Simulation summary

Compound & Symmetry & Case & Theory & Result \\
\hline
TiNb$_3$N$_3$ & #71 & - & PBEsol & N(E) within ~0.2 eV of E$_F$ 0.464 states/eV per atom \\
VB4 & Immm & on the lattice of NbB4 & r2SCAN & N(E) within ~0.2 eV of E$_F$ 0.373 states/eV per atom \\
Ag & #225 & (110) biaxial strain, ε$_∥$ = +1.5%, ε$_⊥$ = 0 & WC & N(E) within ~0.2 eV of E$_F$ 0.276 states/eV per atom; average electron speed at the Fermi level 13.88 10⁵ m/s \\
MnN$_2$Se$_2$ & #164 & (0001) biaxial strain, ε$_∥$ = +3%, ε$_⊥$ = 0 & rev-vdW-DF2 & N(E) within ~0.2 eV of E$_F$ 0.242 states/eV per atom; spin polarisation near the Fermi level -48.70 %; maximum local spin moment 2.910 μ_B; E$_{strain}$ 4.844 meV atom⁻¹; mean biaxial stress (tension positive) 1.307 GPa \\